r²SCAN+rVV10 predicts that the reaction O-H* + Ru(PhEt)(Et-chd) → O-Ru(PhEt)(Et-chd·H)* (Ru(PhEt)(Et-chd) = (1-ethyl-1,4-cyclohexadiene)(ethylbenzene)ruthenium) at a full inhibitor layer of butylphosphonic acid (bound by BuPO3H2 + OH* → PC4H10O3* + H2O; 0.7 per nm²) on methylated amorphous SiO2 as a model for SiOCH, with 2.8 Si–CH3 nm⁻² and 1.4 OH nm⁻² (1.45 nm² supercell) (remark: one patch of a glass that a learned potential made; the slab may have a lower form) has a Bader charge of the reacting O atom at the transition state of -1.57 e, a Bader charge of the reacting H atom at the transition state of 0.17 e, a Bader charge of the reacting Ru atom at the transition state of 0.81 e and a Bader charge of the reacting C atom at the transition state of -0.11 e.